Computed values

When InLiO (Pmmm) (at 9 GPa) is calculated with DFT (PBEsol), the D(E) averaged from about 0.4 eV below to about 0.4 eV above EF is 0.136 states/eV per atom. We ran DFT (PBE) on β-BiPd ((001) plane strained biaxially by -0.5%) and found that its D(E) averaged from about 0.4 eV below to about 0.4 eV above EF is 0.469 states/eV per atom and its mean in-plane stress σ∥ (positive = tensile) is -0.513 GPa. We ran DFT (PBE) on FeNi2O4 (Fd-3m) (-2.25% biaxial strain in the (001) plane, other dimensions held) (remark: doubtful) and found that its D(E) averaged from about 0.4 eV below to about 0.4 eV above EF is 0.707 states/eV per atom. We ran DFT (PBEsol) on AlB5N4As2 (Cm) and found that its D(E) averaged from about 0.4 eV below to about 0.4 eV above EF is 0.154 states/eV per atom. We ran DFT (PBEsol) on ordered Si₂.₅Ge₀.₅Sb₄ (Pm, No. 6) (uniaxial [100] strain of +1%) (remark: doubtful) and found that its D(E) averaged from about 0.4 eV below to about 0.4 eV above EF is 0.299 states/eV per atom. We ran DFT (PBE) on TiVO₄ (P2₁/c, No. 14) (uniaxial [100] strain of -1.6%) and found that its D(E) averaged from about 0.4 eV below to about 0.4 eV above EF is 0.423 states/eV per atom, its spin polarization P close to the Fermi level is 89.99 %, its maximum local spin moment is 0.940 μ_B, its strain energy per atom is 1.750 meV atom⁻¹ and its stress along the uniaxial loading direction (positive for tension) is -3.100 GPa. When ordered Mg₀.₅Hg₀.₂₅Zn₀.₂₅O (Imm2, No. 44) is calculated with DFT (PBE), the D(E) averaged from about 0.4 eV below to about 0.4 eV above EF is 0.061 states/eV per atom and the configurational energy relative to the ordered P4mm structure containing 29% unlike pairs is -1.740 meV atom⁻¹. When ordered Hf₁.₅Zr₀.₅NbN₃ (P3m1, No. 156) is calculated with DFT-LDA, the D(E) averaged from about 0.4 eV below to about 0.4 eV above EF is 0.377 states/eV per atom. When AlWN2 (P-6m2) is calculated with r2SCAN meta-GGA, the D(E) averaged from about 0.4 eV below to about 0.4 eV above EF is 0.345 states/eV per atom. When AgPd6AuSn4 (C2/m) (-1% biaxial strain in the (001) plane) is calculated with DFT (PBE), the D(E) averaged from about 0.4 eV below to about 0.4 eV above EF is 0.332 states/eV per atom. We ran DFT-LDA on Nb4CS3 (P3m1) and found that its D(E) averaged from about 0.4 eV below to about 0.4 eV above EF is 0.628 states/eV per atom. When Ti₃Ta₃Al₂C₄ (P3̄m1, No. 164) ((112̄0) plane strained biaxially by -1.6%) is calculated with optB88-vdW, the D(E) averaged from about 0.4 eV below to about 0.4 eV above EF is 0.291 states/eV per atom.